With HSE06+SOC, we obtain for Ca3Mg2Cu2As4 (space group P-3m1) an undoped conductivity σ along lattice vector a divided by scattering time τ at 600 K of 0.0025 ×10¹⁸ per Ω m s, an undoped conductivity σ along lattice vector a divided by scattering time τ at 900 K of 0.073 ×10¹⁸ per Ω m s, an undoped conductivity σ along lattice vector c divided by scattering time τ at 600 K of 0.00022 ×10¹⁸ per Ω m s and an undoped conductivity σ along lattice vector c divided by scattering time τ at 900 K of 0.0062 ×10¹⁸ per Ω m s.